Calculated properties

| Crystal | Symmetry | Case | Method | Remark | Result |
|---|---|---|---|---|---|
| AlH(N(CH3)2)(a) → AlH(a) + N(CH3)2(a) on mixed Al/Sc-terminated Al3Sc (111) | - | - | harmonic transition-state theory on rev-vdW-DF2 | this method missed its lab check on barriers | log10 k_fwd (s⁻¹) at 200 °C 0.1; log10 k_fwd (s⁻¹) at 300 °C 2.3; log10 k_fwd (s⁻¹) at 400 °C 3.9; log10 of the reverse rate constant in s⁻¹ at 300 °C, per site at unit coverages 5.2 |
| HfO2:Lu (Pca2₁, 18.8% cation-site substitution, 4.69% of O sites vacant for charge balance) | - | at zero stress, one Hf26Lu6O61 SQS realization, spatially uniform switching, roles of polar and spacer layers exchanged | r2SCAN | the same calculation in r2SCAN+rVV10 missed its lab check; the polar phase is strongly distorted; a more distorted form of the stress-free polar phase is lower; real films switch at far lower fields | ideal coercive field from the steepest point of the switching energy profile, forward 8.5 MV/cm; intrinsic coercive field from the maximum slope of the switching path, backward 2.2 MV/cm |
| Co | Fm-3m, #225 | free-standing 0.52 nm thick (100) film, number of atomic layers: 3, T: 300 K, transport axis: [011] | RPBE on rescaled PBEsol geometries | not checked against measurements | ballistic conductance per unit width 11.2 G₀/nm; Sharvin conductance per unit area 1.63 ×10¹⁵ S/m²; bulk-normalized ballistic conductance per area 1.02; ratio of electrical conductivity to that of the bulk for a common constant relaxation time 1.10; relative contribution of the majority spin channel to the total ballistic conductance 37 % |
| the reaction cyclo[C(C(CH2)(CH3))CHCHC(CH3)CHCH]* → cyclo[C(C(CH)(CH3))CHCHC(CH3)CHCH]* + H* on Ru(0001) | - | - | rev-vdW-DF2 | this method missed its lab check | activation energy (Ea) relative to the adsorbed reactant state 0.44 eV; transition-state level on the energy profile, with the gas-phase reactant as zero -3.55 eV |
| bare W(110) versus methylated amorphous SiO2 (a model of SiOCH), with 2.8 Si-CH3 and 1.4 OH per nm² | - | initial uptake of bis(ethylcyclopentadienyl)ruthenium after the inhibitor (dimethylamino)trimethylsilane (100 Pa; a layer with a one-molecule gap in each cell wherever it stays, which leaves SiOCH with none), precursor at 10 Pa | transition-state theory on r²SCAN+rVV10 (no better than guessing on published processes) | this method missed its lab check on sticking probabilities; first steps on ideal surfaces, not a film's selectivity; one patch of a glass that a learned potential made; the limits are for a further step that takes 1 s or no time; the slab may have a lower form; this approach missed its lab check on selectivity; uptake on SiOCH may be too high; uptake on W(110) may be too high | minimum log10 ratio of the uptake rate on W(110) to that on SiOCH at 150 °C 18.8; upper bound of log_10(r_W(110)/r_SiOCH), r = uptake rate, at 150 °C 22.8 |
| the gas-phase dissociation Ta(NEtMe)2 → Ta(NEtMe) + NEtMe | - | - | B2GP-PLYP-D3(BJ)//ωB97X-D3(BJ) | not checked against measurements; spin-contaminated | bond cleavage energy at 0 K 4.12 eV |
| As substituting for Si at the Σ7 (321)[-111] symmetric tilt grain boundary in diamond-cubic Si | - | substituting for Si 0.9 Å from the boundary plane, charge +1, one solute atom per 1.66 nm² | r2SCAN | not checked against measurements; no finite-size charge correction | segregation energy relative to a substitutional site in bulk Si (negative = favorable segregation) -0.15 eV |
| gaseous CrBr4 | - | name: chromium tetrabromide | ωB97M-V//ωB97X-D3(BJ) | - | E(anion//anion) − E(anion//neutral) -0.63 eV |
| gaseous Hf(NHSiH2NHSiH2OCH3)(MeCp)2(CH3) | - | - | ωB97X-D3(BJ) | - | permanent dipole moment 2.44 D |
| O at an interstitial site in amorphous In-Ga-Zn oxide (In:Ga:Zn = 1:3:6 at. ratio) | - | at a site where it rests at charge 0 as a peroxide ion, with O bonded to Ga at 1.92 Å, Zn at 2.13 Å, Zn at 2.19 Å, and O bonded to Zn at 2.08 Å, Ga at 2.08 Å, Fermi level at the conduction band minimum, against ½O2 | HISS | a learned potential made the glass; not checked against measurements, and a related check on crystals missed; one site in one model; includes a lasting rearrangement of the glass | energy required to form the defect in charge state -2 -2.32 eV |
| ZnSe | - | P interstitial defect, at the chemical-potential limit giving the lowest formation energy, Δμ(P) = 0 eV (elemental reference) | r²SCAN with HSE06 band edges | a lower state may be missing; not checked against measurements | defect formation energy ΔHD,q (q = +2, EF = EV) 2.09 eV; defect formation energy ΔHD,q (q = +1, EF = EV) 2.35 eV; defect formation energy ΔHD,q (q = -1, EF = EV) 5.05 eV |
| amorphous In-Ga-Zn oxide (In:Ga:Zn = 10:1:1) | - | O atom (bonded to 4 In; to 3 In without the defect; 3.55 Å from the defect) at an O vacancy holding one H (charge +1; as H on metal; the missing O was bonded to 3 In; nearest metals In at 2.1 Å, In at 2.3 Å, In at 2.4 Å, In at 2.9 Å and Zn at 3.2 Å) | r2SCAN | such values missed their lab check; a learned potential made the glass | ¹⁷O quadrupolar coupling constant C_Q 3.47 MHz; quadrupolar asymmetry parameter ηQ 0.16 |
| Hf0.5Zr0.5O2 (Pca2₁) doped with Ce at 12.5% of the cation sublattice | - | (111) film, εxx = εyy = 0%, single SQS cell (Hf14Zr14Ce4O64) | r²SCAN+rVV10 | not checked against measurements | unit-cell dimension a 5.283 Å; b lattice parameter 5.099 Å; c lattice parameter 5.129 Å |
| MgO | - | vacancy-mediated N diffusion on the O sublattice, path: the lowest for long-range travel, charge +1 | PBEsol | a rival form or path lies close; not checked against measurements | pressure derivative of the migration barrier, dE_m/dP 3.5 Å³; strain derivative of the migration barrier for biaxial strain in the (001) plane (tensile positive), minimum over orientations -109 meV/%; strain derivative of the migration barrier for biaxial strain in the (001) plane (tensile positive), maximum over orientations -18 meV/%; (∂Em/∂ε)_min over orientations, uniaxial stress along [110], tension positive -179 meV/%; highest change in migration barrier per unit tensile strain over all orientations, uniaxial stress along [110] 76 meV/% |
| dissociative electron attachment to gas-phase AuCl(CO) yielding Au(CO)⁻ + Cl | - | - | r²SCAN-D4//ωB97X-D3(BJ) | not checked against measurements | Eth (thermochemical, 0 K) 3.18 eV |
| Si-N bond breaking by acid hydrolysis (H3O⁺ in water, Si3N4 cluster model Si(NH2)2F-NHSiH3) | - | extra explicit waters: 4, etchant: 1 M, mechanism: associative | r²SCAN-D4/SMD//B3LYP-D4 | this method missed its lab check; a structure keeps a stray imaginary mode | relative free energy at 25 °C of the adduct formed as the second intermediate, with the sum of the isolated reactants set to zero -31.5 kJ mol⁻¹ |
| anatase (TiO2) | - | Ti monovacancy, spin-1/2 center with charge -1, near-Cs symmetry | PBEsol on HSE06 geometries | this charge is never the stable one; the state is in doubt | total spin-up minus spin-down population of the O atoms 1.01 electrons; total spin-up minus spin-down population of the Ti atoms -0.01 electrons |
| Σ11 (554)/(-1-18)[1-10] asymmetric tilt grain boundary in fcc Cu | - | - | r2SCAN | may depend on the cell's size | minimum Cu–Cu separation 2.32 Å |
| S at the Σ7 (321)[-111] symmetric tilt grain boundary in fcc Rh | - | substituting for Rh 1.0 Å from the boundary plane, one solute atom per 0.81 nm² | r2SCAN | this method missed its lab check | segregation energy relative to a substitutional site in bulk Rh (negative = favorable segregation) -0.91 eV |
| hydroxylated α-Al2O3(0001), with 5.1 terminal OH and 5.1 bridging OH per nm² | - | reaction O-H* + HfCl4 → O-HfCl3* + HCl (first ligand exchange), in-plane supercell area of 1.37 nm² | HSE06-D3(BJ)//r²SCAN+rVV10 | r2SCAN+rVV10 missed its lab check on barriers; a higher saddle may lie on the way | E(TS) − E(separated reactants) -0.59 eV; reverse activation barrier Ea,r with respect to the adsorbed products 0.23 eV |
| ferroelectric orthorhombic HfO2 | - | vacancy–F complex (V_O–F_O), lowest-energy configuration for each charge state | DD-r²SCAN | not checked against measurements | (+/0) CTL above the VBM 5.52 eV; dε(+1/0)/dP, referenced to the VBM 5 meV/GPa; pressure coefficient of the (+1/0) transition level relative to the conduction band, as depth below the CBM 6 meV/GPa |
| GaN | P6_3mc, #186 | wurtzite phase, under uniaxial compressive stress in the [2-1-10] direction | r2SCAN | - | ε_trans along [0001] at ε_axial = −12% 1.7 %; ε_trans along [0001] at ε_axial = −14% 2.0 % |
| gas-phase dissociative ionization e⁻ + PH2(OiPr) → PH(OiPr)⁺ + H + 2 e⁻ | - | - | B2GP-PLYP-D3(BJ)//ωB97X-D3(BJ) | not checked against measurements | Eth (thermochemical, 0 K) 10.68 eV |
| the gas-phase ion-pair formation e⁻ + W(C2H4)(CO)4 → W(CO)4⁻ + C2H4⁺ + e⁻ | - | - | r²SCAN-D4//ωB97X-D3(BJ) | not checked against measurements | Eth (thermochemical, 0 K) 9.80 eV |